Computed values

crystal	symmetry	functional	remark	result
hexagonal AgAl	P6_3/mmc	PBEsol	without LO-TO splitting	ω_max(Γ) 279 1/cm
Zr2Ni	I4/mcm	PBEsol	-	c-axis resistivity–mean free path product 12.64 10⁻¹⁶ Ω m²